Simulation summary

We ran DFT-HSE06 on Al2B4As3PSb2 [No. 8] (+3% axial strain in the [010] direction) and found that its computed band-gap energy is 0.95 eV.
When Mn4Si7 [P-4c2] (-1.6% uniaxial strain along [001]) is calculated with DFT-r2SCAN, the lowest ω_opt(Γ) (< 0 if imaginary) is 12.15 cm-1.
We ran DFT-r2SCAN on Cd5Mg2Te7 [No. 160] (-2.4% [0001] uniaxial strain, lateral dimensions fixed) and found that its reciprocal of the direction-averaged inverse hole effective mass is 0.315 m_e, its strain-induced change in total energy is 4.503 meV atom⁻¹ and its uniaxial tensile stress (negative in compression) is -1.599 GPa.
When Hf3TiP4 [No. 164] is calculated with DFT-HSE06 (remark: doubtful: it includes the strain energy of another functional's geometry), the ΔE vs. P3m1 order is 2.219 meV atom⁻¹.
We ran DFT-HSE06 on BaBiN3 [No. 221] (with the lattice vectors of BaBiO3) and found that its computed band-gap energy is 0.00 eV.
We ran vdW-DF2 on CoSn2 [I4/mcm] (+0.8% biaxial strain in the (100) plane) and found that its average DOS within approximately ±0.2 eV of the Fermi level is 0.733 states/eV per atom, its strain-induced change in total energy is 1.256 meV atom⁻¹ and its average in-plane stress (tensile positive) is 1.050 GPa.
We ran HSE12s on Ta5C3As2 [No. 166] and found that its average DOS within approximately ±0.2 eV of the Fermi level is 0.279 states/eV per atom.
We ran N12 on NpCl3 [No. 176] and found that its ΔEf is -1.84 eV atom⁻¹. Experimentally, it has a formation enthalpy of -904 kJ/mol (hexagonal, 298 K).
When CaPdGa [P21/c] (+2% biaxial strain in the (100) plane) is calculated with DFT-r2SCAN, the volume per atom is 21.1 Å³/atom.
We ran PET-OMat-S (machine-learned potential) on CrNi3 [No. 59] and found that its ΔEf is -0.01 eV atom⁻¹.
We ran mBEEF on Ta2AgCo3Ni2 [Cmmm] and found that its average DOS within approximately ±0.2 eV of the Fermi level is 0.332 states/eV per atom.
We ran HLE17 on C16H22N2O4S [No. 1] and found that its reciprocal of the direction-averaged inverse hole effective mass is 2.693 m_e.